First-principles data

ωB97X-D3(BJ) predicts that the gas-phase reaction between IrCl(CO)3 and CH3 yielding Ir(CO)3 and CH3Cl by abstraction has an Ir Hirshfeld charge (first product) of -0.07 e, a d(C–Cl) of the new bond in the second product of 1.77 Å, a Mayer's bond order for the new carbon-chlorine bond in the second-listed product of 0.97 and a Hirshfeld charge on C in the second product of -0.08 e.